First-principles data

According to HSE06, the (100) GaPO4 surface [I-4, tetragonal] (t_film = 9.9 Å) has an electron affinity of 4.65 eV. According to HSE06@PBE, the (110) ordered RbBr0.5I0.5 surface [P4/mmm, tetragonal] (t_film = 17.7 Å) has an electron affinity of 1.42 eV. According to LDA, the (100) ordered Si0.5Ge0.5 surface [Pmma, orthorhombic] (hydrogen-terminated film, 9.9 Å thick) has an electron affinity of 3.67 eV. At the r²SCAN+D3(BJ)-ATM level, the (110) vacancy-ordered double perovskite Cs2PtBr6 surface (t_film = 11.3 Å) shows an electron affinity of 5.05 eV. According to PBE, the (11-20) surface of PbSnSTe [R3m] (8.8 Å film) has an electron affinity of 3.60 eV. According to PBEsol, the (10-11) surface of ilmenite-type ZnTiO3 [R-3] (8.4 Å film) has an electron affinity of 3.97 eV. At the PBE level, an atomically thin sheet of ZrSn2SeS5 (remark: doubtful) shows an electron affinity of 5.53 eV. At the r²SCAN level, an atomically thin sheet of Bi2In2As3Br3 (remark: doubtful) shows an electron affinity of 4.91 eV. According to revPBE, the (100) Sr2HfSnO6 surface [I4/m, tetragonal] (t_film = 8.5 Å) has an electron affinity of 2.96 eV. According to revPBE, the (010) ordered GeS0.5Te0.5 surface [Cm, monoclinic] (t_film = 8.1 Å) has an electron affinity of 3.81 eV. According to PBEsol, the (110) CsCl-type TlI surface [Pm-3m, cubic] (t_film = 11.9 Å) has an electron affinity of 3.87 eV. In the lab, TlI (Cmcm) shows an electron affinity of 3 eV. At the PBEsol level, the (110) NaCl-type BaTe surface (t_film = 19.7 Å) shows an electron affinity of 2.79 eV. In the lab, BaTe (cubic, Fm-3m) shows an electron affinity of 1.43 eV (298 K). At the PBE level, the (11-20) ordered In0.2Ga0.8Sb surface [R3m, rhombohedral] (t_film = 8.9 Å) shows an electron affinity of 4.00 eV. According to r²SCAN+rVV10, an atomically thin sheet of GeS2 [P4_2/nmc, tetragonal] (1 monolayer) has an electron affinity of 4.06 eV. According to PBEsol+D3(BJ), a sheet of Sn2S3Se [Cm] (2 layers) (remark: doubtful) has an electron affinity of 5.21 eV. At the PBE level, the (0001) alpha-quartz GeO2 surface (t_film = 5.8 Å) shows an electron affinity of 6.27 eV. At the LDA level, the (100) t-ZrO2 surface (t_film = 7.1 Å) shows an electron affinity of 2.63 eV. Experimentally, ZrO2 (phase not stated) has an electron affinity of 2.5 eV. According to PBEsol, the (010) CaMgSi surface [Pnma, orthorhombic] (t_film = 8.8 Å) has an electron affinity of 3.04 eV. At the HSE06@PBE level, the (11-20) BaTlSiH surface [P3m1, trigonal] (t_film = 9.0 Å) shows an electron affinity of 3.15 eV. At the revPBE level, the (10-10) MgCdZnTe3 surface [P6_3mc, hexagonal] (t_film = 7.7 Å) shows an electron affinity of 3.43 eV. According to HSE06, the point defect S(Se) in a sheet of GeSe (1/18 substitution) has an electron affinity of 3.20 eV. According to PBE, the (11-20) InGaSe3 surface [R3c, rhombohedral] (t_film = 3.4 Å) has an electron affinity of 5.36 eV. According to PBEsol, the (11-20) HgZnSSe surface [P3m1, trigonal] (t_film = 8.1 Å) has an electron affinity of 4.39 eV. At the TPSS level, an atomically thin sheet of Si3H (H → Br in the outermost H layer) shows an electron affinity of 4.43 eV. According to revTPSS, the (110) ferroelectric NaNO2 surface (t_film = 9.1 Å) has an electron affinity of 2.96 eV. According to LDA, the (11-20) Cu2InAlSe4 surface [P-3m1, trigonal] (t_film = 9.9 Å) has an electron affinity of 5.07 eV. At the rSCAN level, an atomically thin sheet of As2Te3 shows an electron affinity of 4.26 eV. At the vdW-DF-cx level, the (010) face of sinoite (Si2N2O) (t_film = 11.1 Å) shows an electron affinity of 3.67 eV. At the r²SCAN level, a sheet of H2CrO2 [Cmc21] (1 layer) (remark: not the ground state) shows an electron affinity of 1.71 eV. According to PBE, the (001) α-cristobalite SiO2 surface (t_film = 5.3 Å) has an electron affinity of 3.80 eV. As measured, SiO2 (amorphous) has an electron affinity of 0.9 eV (298 K). At the PBEsol level, the (100) YSc4N5 surface [C2/m, monoclinic] (t_film = 18.6 Å) shows an electron affinity of 3.62 eV. According to PBE, the (100) HfSnO4 surface [C2/m, monoclinic] (t_film = 10.5 Å) has an electron affinity of 4.33 eV.